First-principles data

## PdPtHg2 in Cmcm, (131) surface
r2SCAN meta-GGA results
E_vac − EF: 4.74 eV

## Sc6TeO12 in R-3
r2SCAN meta-GGA results
total magnetic moment per atom: 0.00 μB per atom